Computed values

The (100) face of tetragonal Sr2Sb (I4/mmm, tetragonal) (9.9 Å thick) was studied in r2SCAN, where its work function Φ equals 2.33 eV.
Within vdW-DF2, the (001) surface of Ba8AuIn2 (C2/m) (15.1 Å film) (remark: doubtful: the cells may differ in a second way, such as a distortion that only some of them made, so their differences needn't come from the stated change) is found to have a work function Φ of 0.77 eV.
Within r2SCAN+D3(BJ), a freestanding sheet of monoclinic In2Sb2S3Te3 (Pm, monoclinic) (1L nanosheet) (remark: doubtful) is found to have a work function Φ of 5.27 eV.
A (110) slab of Nb4Mo (around 10 Å thick, {310} surface in the parent cubic setting, substitutional W on the outermost Nb sites) was studied in HSEsol, where its work function Φ equals 4.16 eV.
The (100) face of tetragonal YZnGa3 (I4mm, tetragonal) (12.5 Å thick) was studied in N12, where its work function Φ equals 3.73 eV.
Within PBEsol, a (100) slab of W2Pt4Ni3 (thickness ≈ 8 Å, indices referred to the ordered cell, Co substituted for the outermost Ni) is found to have a work function Φ of 4.38 eV.
Within vdW-DF3-opt2, a (11-20) slab of PtPd2Te6 (thickness ≈ 10 Å, indexed as {10-10} in the underlying hexagonal cell) is found to have a work function Φ of 5.08 eV.
Within HSE12, a (100) film of Zr2PtSi2Ge (about 8 Å thick (on the ordered crystal's own axes), with Ti for the outermost Ge) (remark: doubtful: this k-mesh is coarse for a metal) is found to have a work function Φ of 3.95 eV.
The (100) face of monoclinic Fe3Pt4Ni2 (C2/m, monoclinic) (15.7 Å thick) was studied in r2SCAN, where its work function Φ equals 4.51 eV.
Within HSE06, the (11-20) surface of SrCaAu2Sn2 (P-3m1) (4.8 Å film) is found to have a work function Φ of 3.40 eV.
Within HSEsol, a (001) slab of PtCu4 (thickness ≈ 7 Å, Fe substituted for the outermost Cu) is found to have a work function Φ of 4.72 eV.
The (110) face of tetragonal ordered Hf0.5Zr0.5Ga (I41md, tetragonal) (5.4 Å thick) was studied in PBEsol, where its work function Φ equals 4.78 eV.
Within vdW-DF-cx, the (110) face of orthorhombic Au3Cu (Pmmm, orthorhombic) (4.1 Å thick) is found to have a work function Φ of 5.28 eV.
The (100) face of monoclinic ordered Ba0.75Sr0.25 (C2/m, monoclinic) (6.1 Å thick) was studied in vdW-DF (remark: doubtful), where its work function Φ equals 0.50 eV.
Within PBEsol, the (001) face of orthorhombic Ti5Ru6Sb (Immm, orthorhombic) (13.0 Å thick) is found to have a work function Φ of 4.70 eV.
Within r2SCAN+SOC, the (11-20) face of rhombohedral CaPdCuGa (R3m, rhombohedral) (12.8 Å thick) is found to have a work function Φ of 3.87 eV.
Within HISS, the (11-20) face of hexagonal Mg2NiSi (P63/mmc, hexagonal) (4.1 Å thick) (remark: doubtful) is found to have a work function Φ of 3.77 eV.
The (11-20) face of hexagonal Ti4InSiC2 (P-6m2, hexagonal) (7.7 Å thick) was studied in r2SCAN+SOC, where its work function Φ equals 3.35 eV.
Within r2SCAN, the (11-20) surface of HfZrN2 (P63/mmc) (7.9 Å film) is found to have a work function Φ of 3.42 eV.
Within HSE06, the (100) face of orthorhombic Cu2Zn3 (Fdd2, orthorhombic) (4.3 Å thick) is found to have a work function Φ of 4.45 eV.
The (100) face of tetragonal IrIn2 (I4/mcm, tetragonal) (12.8 Å thick) was studied in PBEsol, where its work function Φ equals 4.10 eV.
Within BLYP, the (10-10) face of trigonal PdAuIn2 (P-3m1, trigonal) (10.9 Å thick) is found to have a work function Φ of 3.47 eV.
Within vdW-DF3-opt2, the (10-10) face of hexagonal Hf3Ti3Ge2Si (P-62m, hexagonal) (6.0 Å thick) is found to have a work function Φ of 4.10 eV.
The (110) face of tetragonal Ba3LaAg4 (P4/mmm, tetragonal) (8.3 Å thick) was studied in optB88-vdW, where its work function Φ equals 1.73 eV.